DFT results

| Formula | Space group | System | Method | Density of states within about 0.2 eV of the Fermi level [states/eV per atom] |
|---|---|---|---|---|
| HfTiV2N4 | R3m | (11-20) surface, 4.5 Å film | PBEsol | 0.661 |